Simulation summary

| crystal | case | functional | remark | result |
|---|---|---|---|---|
| amorphous Al2O3 with 7.2 OH per nm² | reaction O-H* + WCl5 → O-WCl4* + HCl at a full inhibitor layer of aniline (bound by aniline + OH* → C6H6N* + H2O; 4.5 per nm²), 1.11 nm² cell, gas at 10 Pa | transition-state theory on HSE06-D3(BJ)//r2SCAN+rVV10 | not checked against measurements; from a constrained structure, not a true saddle; its electronic state is in doubt; one patch of a glass that a learned potential made; the slab has a lower form; with estimated vibrations | log10 of the rate constant of the reaction from the adsorbed state in s⁻¹ (400 °C) -10.1 |
| bare W(110) surface | reaction [C5H14NSi]* + AlEt3 → Et* + [C5H14NSi]AlEt2* (AlEt3 = triethylaluminium) at a full inhibitor layer of (dimethylamino)trimethylsilane (bound by SiMe3(NMe2) → SiC5H14N* + ½ H2; 2.0 per nm²), 1.48 nm² slab cell, gas phase at 10 Pa | transition-state theory on rev-vdW-DF2//r2SCAN+rVV10 | not checked against measurements; with estimated vibrations | log10 of the rate constant of the reaction from the adsorbed state in s⁻¹ (250 °C) -7.7 |
| non-crystalline SiO₂ with 4.1 surface OH groups per square nanometer | reaction O-H* + HfCp2Cl2 → O-Hf(C5H5)2Cl* + HCl (HfCp2Cl2 = dichlorobis(cyclopentadienyl)hafnium) at a full inhibitor layer of (dimethylamino)trimethylsilane (bound by SiMe3(NMe2) + H* → SiC3H9* + C2H7N; 2.8 per nm²), 1.45 nm² slab cell, gas phase at 10 Pa | transition-state theory on HSE06-D3(BJ)//r2SCAN+rVV10 | not checked against measurements; a higher saddle may lie on the way; one patch of a glass that a learned potential made; the slab has a lower form; with estimated vibrations | log10 of the rate constant of the reaction from the adsorbed state in s⁻¹ (250 °C) -20.2 |
| β-Si₃N₄(0001) surface terminated with 6.0 OH nm⁻² and 6.0 NH nm⁻² | reaction O-[C4H12NSi]* + Ru(EtCp)2 → O-Ru(EtCp)* + [C4H12NSi]EtCp (Ru(EtCp)2 = bis(ethylcyclopentadienyl)ruthenium) at a full inhibitor layer of bis(dimethylamino)dimethylsilane (bound by SiMe2(NMe2)2 + H* → SiC4H12N* + C2H7N; 2.0 per nm²), 1.50 nm² slab cell, gas phase at 10 Pa | transition-state theory on HSE06-D3(BJ)//r2SCAN+rVV10 | not checked against measurements; from a constrained structure, not a true saddle; the slab has a lower form; with estimated vibrations | log10 of the rate constant of the reaction from the adsorbed state in s⁻¹ (250 °C) -71.6 |
| bare Cu(111) surface | reaction Ru(tmm)(CO)3 → Ru(CO)3* + tmm* (Ru(tmm)(CO)3 = tricarbonyl(trimethylenemethane)ruthenium) at a full inhibitor layer of hexanethiol (bound by HexSH → C6H13S* + ½ H2; 6.1 per nm²), less one molecule per cell,, 1.48 nm² slab cell, gas phase at 10 Pa | transition-state theory on rev-vdW-DF2//r2SCAN+rVV10 | not checked against measurements; a surface atom is drawn up, over an unknown barrier; from a constrained structure, not a true saddle; with estimated vibrations | log10 of the rate constant of the reaction from the adsorbed state in s⁻¹ (250 °C) -26.7 |
| non-crystalline HfO₂ with 6.7 surface OH groups per square nanometer | reaction HfCl4 → HfCl3* + Cl* at a full inhibitor layer of 3-hexyne (bound by hexyne + H* → C6H11*; 2.5 per nm²), 1.19 nm² slab cell, gas phase at 10 Pa | transition-state theory on HSE06-D3(BJ)//r2SCAN+rVV10 | not checked against measurements; a lower path may exist; from a constrained structure, not a true saddle; includes a rearrangement of the surface; one patch of a glass that a learned potential made; the top may be a constrained point on the way into the layer; with estimated vibrations | log10 of the rate constant of the reaction from the adsorbed state in s⁻¹ (250 °C) -2.3 |
| bare Ru(0001) surface | reaction [C4H9S]* + Ru(tmm)(CO)3 → [C4H9S]Ru(tmm)(CO)2* + CO (Ru(tmm)(CO)3 = tricarbonyl(trimethylenemethane)ruthenium) at a full inhibitor layer of butanethiol (bound by BuSH → C4H9S* + ½ H2; 5.7 per nm²), 1.57 nm² slab cell, gas phase at 10 Pa | transition-state theory on rev-vdW-DF2//r2SCAN+rVV10 | not checked against measurements; from a constrained structure, not a true saddle; with estimated vibrations | log10 of the rate constant of the reaction from the adsorbed state in s⁻¹ (250 °C) -52.6 |
| bare Mo(110) surface | reaction Hf(NMe2)4 → Hf(NMe2)3* + NMe2* (Hf(NMe2)4 = tetrakis(dimethylamido)hafnium) at a full inhibitor layer of (dimethylamino)trimethylsilane (bound by SiMe3(NMe2) → SiC5H14N* + ½ H2; 2.0 per nm²), 1.54 nm² slab cell, gas phase at 10 Pa | transition-state theory on optB88-vdW//r2SCAN+rVV10 | not checked against measurements; the inhibitors move aside, over an unknown barrier; with estimated vibrations | log10 of the rate constant of the reaction from the adsorbed state in s⁻¹ (250 °C) -4.7 |
| non-crystalline TiO₂ with 4.1 surface OH groups per square nanometer | reaction [C5H7O2]* + HfCl4 → Cl* + [C5H7O2]HfCl3* at a full inhibitor layer of acetylacetone (enol) (bound by Hacac + OH* → C5H7O2* + H2O; 2.0 per nm²), less one molecule per cell,, 1.46 nm² slab cell, gas phase at 10 Pa | transition-state theory on optB88-vdW//r2SCAN+rVV10 | not checked against measurements; from a constrained structure, not a true saddle; one patch of a glass that a learned potential made; with estimated vibrations | log10 of the rate constant of the reaction from the adsorbed state in s⁻¹ (250 °C) 7.3 |
| H-terminated Si(100)-(2×1), one H per surface dimer atom | reaction GeCl4 → GeCl3* + Cl*, 1.18 nm² slab cell, gas phase at 10 Pa | transition-state theory on rev-vdW-DF2//r2SCAN+rVV10 | this method missed its lab check on sticking probabilities; with estimated vibrations | log10 of the rate constant of the reaction from the adsorbed state in s⁻¹ (250 °C) -7.4 |